Computed values

When orthorhombic AuNa$_2$RbO$_2$ (Pnnm, orthorhombic) is calculated with r²SCAN, the theoretical band gap is 2.59 eV.